Simulation summary

At the PBEsol ΔSCF on r2SCAN+rVV10 geometries level, a C atom (in C2H7AlN; bonded to 3 H and C) of the adsorbed product of the step O-AlEt2* + NH3 → O-AlEt(NH2)* + C2H6 (earlier: AlEt3 monomer binds at O-H and loses Et as C2H6) on (101) surface of α-cristobalite SiO₂ with a single-silanol density of 4.9 nm⁻² (adsorbed at an areal density of 0.61/nm²) (remark: not checked against measurements; the product may have lower forms) shows a shift in carbon 1s binding energy from that of carbon bonded to 3 H and one C in the gas-phase AlEt3 monomer of -0.61 eV.